DFT results

gas-phase ion-pair dissociation e⁻ + MoCl4I → MoCl3I⁺ + Cl⁻ + e⁻
functional: B2GP-PLYP-D3(BJ)//ωB97X-D3(BJ)
remark: not checked against measurements
thermochemical onset at 0 K: 6.81 eV